Calculated properties

DFT-r2SCAN gives BaCa3Pt [Pm-3m] an electron population outside the atomic regions per formula unit of 0.03.